V3PdN (space group Pm-3m) by BEEF-vdW => density of states within about 0.2 eV of the Fermi level 1.019 states/eV per atom, shear modulus (Hill average) 97.39 GPa, Young's modulus (Hill average) 255.0 GPa, elastic constant C11 372.1 GPa, elastic constant C12 148.1 GPa, elastic constant C44 88.70 GPa
Nb<sub>2</sub>VN<sub>3</sub> (space group Cm, no. 8), ε_[100] = +2.4%, uniaxial by DFT (r2SCAN) => lattice constant a 12.29 Å, lattice constant b 2.902 Å, lattice constant c 7.391 Å, density 7.616 g/cm³, mean distance to the nearest neighbour 2.129 Å, shortest distance from N to its first shell of neighbours 2.073 Å
Ba<sub>2</sub>NiGe<sub>2</sub>O<sub>7</sub> (space group P-42<sub>1</sub>m, no. 113) by WC => magnetic moment 0.2 μB/atom
Al<sub>5</sub>Sb<sub>3</sub>Se<sub>3</sub> (space group Pmm2, no. 25), ε_[010] = +2.4%, uniaxial by hybrid DFT (HSE06) => calculated smallest direct gap 1.461 eV, hole mass (harmonic mean over directions) 0.283 m_e, energy relative to the unstrained cell 3.541 meV/atom, uniaxial stress, positive in tension 1.675 GPa
TaGeNi12Ga2 (space group I4/mmm), -1.5% biaxial strain in the (001) plane by PET-MAD-S 1.6 (machine-learned potential) => volume 11 Å³/atom
rutile MgF<sub>2</sub> (space group P4<sub>2</sub>/mnm, no. 136), +3% biaxial (110) strain at constant perpendicular cell length by GW (G0W0 from PBEsol) => calculated band gap 11.0 eV [experimental value: unstrained MgF2 (P42/mnm): optical gap 11.8 eV (single crystal)]
ScIrCo<sub>2</sub> (space group P4/mmm, no. 123) by hybrid DFT (HSE06) => calculated band gap 0.0 eV
cubic perovskite BaBiO<sub>3</sub> by TM (remark: doubtful: the cells may differ in a second way, such as a distortion that only some of them made, so their differences needn't come from the stated change) => density of states within about 0.4 eV of the Fermi level 0.148 states/eV per atom